lithium iron fluoride (Li<sub>3</sub>FeF<sub>6</sub>) [R3]; constrained RPA (on PBEsol's bands without spin); repulsion U in the frontier d bands by constrained RPA: 6.2 eV; Hund's coupling J in the frontier d bands by constrained RPA: 0.53 eV; ratio U/W of the frontier d bands by constrained RPA: 3.96; ratio of the cost of moving an electron between two ions to its orbitals' spread by hopping: 44.17